First-principles data

At the LDA on r²SCAN+rVV10 geometries level, an unsupported (110) nanosheet comprising 8 cationic layers of m-ZrO2 (P21/c) (H2O coverage of 2 per 39 Å² on each side) (remark: not checked against measurements) shows a formation energy relative to monoclinic P21/c bulk and gas-phase H2O at 0 K of 10.6 meV per cation.

According to r²SCAN on r²SCAN+rVV10 geometries, a free-standing (110) film of 5 cation layers cut from polar orthorhombic (Pmn21) HfO2 (indexed on a 3.4 × 5.1 × 3.8 Å cell, with 4 H2O taken up on each face per 47 Å² cell) (remark: not checked against measurements) has a formation energy relative to monoclinic P21/c bulk and gas-phase H2O at 0 K of 12.6 meV per cation and a relative energy of the parent bulk polymorph, referenced to bulk monoclinic P21/c of 125.0 meV per cation.

At the r²SCAN+rVV10 level, an unsupported (011) nanosheet comprising 8 cationic layers of m-Hf0.5Zr0.5O2 (P21/c) (alternating Hf/Zr layers, coverage of 3 H2O per 38 Å² surface cell on each side) (remark: not checked against measurements) shows a formation energy relative to monoclinic P21/c bulk and gas-phase H2O at 0 K of -55.0 meV per cation.